Calculated properties

Compound & Space group & Method & Result \\
\hline
Bi2Cu2ScO4S2 & I4/mmm & r²SCAN+rVV10 & Bi 6s orbital occupancy per atom 1.7; centroid of the occupied Bi 6s PDOS (E_F = 0) -9.17 eV; Bi 6p orbital occupancy per atom 1.5; centroid of the occupied Bi 6p PDOS (E_F = 0) -4.51 eV; Cu 3d orbital occupancy per atom 9.6; centroid of the occupied Cu 3d PDOS (E_F = 0) -2.50 eV \\
Ba2ScNpO6 & Fm-3m & r²SCAN+U & Ba 5p orbital occupancy per atom 5.9; Ba 5p-band center vs. VBM (occupied states) -12.32 eV; Sc 3d orbital occupancy per atom 1.2; Sc 3d-band center vs. VBM (occupied states) -3.72 eV; Np 6d orbital occupancy per atom 1.6; Np 6d-band center vs. VBM (occupied states) -4.09 eV \\
La2Ir2Al & Immm & r2SCAN & Re(ε) at 633 nm 3.3; Im(ε) at 633 nm 14 \\
RbLiGa2Cl8 & R-3 & r²SCAN+rVV10 & avg. Bader vol. (Rb) 28.5 Å3; avg. Bader vol. (Li) 3.8 Å3; avg. Bader vol. (Ga) 10.9 Å3; avg. Bader vol. (Cl) 30.7 Å3 \\
FeNiRhIr & Pmm2 & r2SCAN & density of states at the Fermi energy including spin-orbit interaction 0.70 per eV per atom; cohesive energy per atom with spin-orbit coupling (SOC) 5.28 eV atom⁻¹ \\
SrBi(BF4)F6 & P21/c & r2SCAN & Bi 6s orbital occupancy per atom 0.9; Bi 6s-band center vs. VBM (occupied states) -7.82 eV; Bi 6p orbital occupancy per atom 0.8; Bi 6p-band center vs. VBM (occupied states) -3.38 eV; B 2p orbital occupancy per atom 0.8; B 2p-band center vs. VBM (occupied states) -4.13 eV \\
C8H10CdK2N2 & C2/c & r²SCAN+rVV10 & b-axis electron effective mass 1.7 m_0; electron mass 5° off the ab-plane normal 6.6 m_0; electron effective mass along a direction 5° from [100] 7.8 m_0 \\
Fe3Ir & Fm-3m & r2SCAN & CIE L* 80; color coordinate a* -2; CIELAB b* 8; C* 8 \\
Cs2AgI3 & Pnma & HSE06 & computed E_gap 3.83 eV \\
CuPtGaO4 & Imma & HSE06 & computed E_gap 1.44 eV \\
Eu3Ga2As4 & C2/c & r²SCAN+rVV10 & volume 25.2 Å^3/atom \\
gamma-Li3PO4 & - & r²SCAN + spin-orbit coupling & valence-band spin splitting Δ_v 0.00 meV; VB spin-splitting coefficient α 0.00 eV Å; spin splitting of the conduction band 0.00 meV; conduction-band spin-splitting coefficient α 0.00 eV Å \\